DFT results

Calculations on PtAg3 (Pm-3m, No. 221) with r²SCAN yield a volume of 16.7 Å³ per atom.
Calculations on WMo2 (Fmmm, No. 69) with revTPSS yield a density of states within about 0.2 eV of the Fermi level of 0.533 states/eV per atom and a mean Fermi velocity of 7.614 10⁵ m/s.